Task: estimate the r2SCAN, harmonic result for stannite-type SnHgCu2Te4.
Answer: RMS displacement of Sn along one axis at 298 K (r2SCAN) 0.1113 Å

Q: What does Meep, on r2SCAN give for Al4Co3 [R-3m, No. 166]?
A: The polarization extinction ratio (PER) of the wire grid at 365 nm is 18.5 dB and the transmission of the wire grid at 365 nm is 67 %.

Q: What does r2SCAN, with independent particles give for In3Rh2Ti3 [P-62m, No. 189]?
A: The film k at 365 nm is 2.80 and the index of refraction of the film at 365 nm is 3.11.

Q: What does r2SCAN+rVV10 give for Mo2Ti3 [I4/mmm, No. 139]?
A: The atomic volume is 16 A^3/atom.